Calculated properties

Q: What does GGA-PBEsol give for a random distribution of interstitial hydrogen in nickel monoaluminide (NiAl) (Pm-3m, #221) (2.8 per 100 lattice sites)?
A: The RMS atomic displacement from lattice sites is 0.04 Å, the largest principal strain against the perfect crystal at equal volume (in any cell, uncertain by up to 2 points) is 0.3 % and the average number of nickel atoms coordinating an interstitial is 2.